Computed values

monoclinic Zr4SeS (C2/m)
functional: HSEsol
theoretical band-gap energy: 0.00 eV

CuAu-ordered GaAlN2
functional: HSE06 hybrid DFT
theoretical band-gap energy: 4.18 eV